First-principles data

compound; case; functional; remark; result
a-SiCN:H (21 at.% H, Si46N32C26H28); reaction Si-C + HF → Si-F + H-C of one molecule with one Si-C bond, at one 1.91 Å bond picked as typical, with the attacked Si bonded to 2 N and 2 C, and the leaving C to 4 Si at angles of 98°, 118° and 137° to the bond, with the molecule beside it, before it reacts; r2SCAN+rVV10; the glass is a bond-switching model; "distance from the attacked Si to the leaving C 1.95 Å; distance from the attacked Si to the molecule's F 2.98 Å; distance from the molecule's F to the transferred H 0.97 Å; distance from the leaving C to the transferred H 1.76 Å"
a-SiCN:H (39 at.% H, Si36N22C28H54); reaction Si-CH3 + H2 → Si-H + CH4 of one molecule with one Si-CH3 bond, at one 1.88 Å bond picked as typical, with the attacked Si bonded to 4 C, and the leaving C to 3 H and 1 Si at angles of 107°, 113° and 115° to the bond, with the molecule beside it, before it reacts; r2SCAN+rVV10; the glass is a bond-switching model; "distance from the attacked Si to the leaving C 1.88 Å; distance from the attacked Si to the molecule's attacking H 5.13 Å; distance from the molecule's attacking H to the transferred H 0.75 Å; distance from the leaving C to the transferred H 3.98 Å"
a-SiBCN containing 8 at.% H (Si28B24N54C8H10 cell); reaction Si-C + NH3 → Si-NH2 + H-C of one molecule with one Si-C bond, final state of the reaction at one representative bond, initial d(Si–C) = 1.82 Å, attacked Si bound to 3 N + 1 C, leaving C to 2 B + 2 Si, initial angles to the bond at C = 104°, 111°, 119°; r2SCAN+rVV10; "the glass is a bond-switching model; other bonds change too"; "distance from the attacked Si to the leaving C 3.01 Å; distance from the attacked Si to the molecule's N 1.73 Å; distance from the molecule's N to the transferred H 1.92 Å; distance from the leaving C to the transferred H 1.07 Å"
OSG (SiCOH) with a Si-CH2-Si to Si-O-Si ratio of 1:3 (Si32C16O48H32 cell); reaction Si-C + NH3 → Si-NH2 + H-C of one molecule with one Si-C bond, at one 1.84 Å bond picked for a low product, with the attacked Si bonded to 3 O and 1 C, and the leaving C to 2 H and 2 Si at angles of 106°, 111° and 117° to the bond, in the product; r2SCAN+rVV10; the glass is a bond-switching model; "distance from the attacked Si to the leaving C 3.94 Å; distance from the attacked Si to the molecule's N 1.70 Å; distance from the molecule's N to the transferred H 2.76 Å; distance from the leaving C to the transferred H 1.09 Å"
amorphous SiOC (9 at.% C, no H, modeled as Si42C10O64); reaction Si-C + HF → Si-F + H-C of one molecule with one Si-C bond, at one 1.89 Å bond picked as typical, with the attacked Si bonded to 3 O and 1 C, and the leaving C to 4 Si at angles of 107°, 114° and 117° to the bond, with the molecule beside it, before it reacts; r2SCAN+rVV10; the glass is a bond-switching model; "distance from the attacked Si to the leaving C 1.89 Å; distance from the attacked Si to the molecule's F 2.99 Å; distance from the molecule's F to the transferred H 0.96 Å; distance from the leaving C to the transferred H 3.72 Å"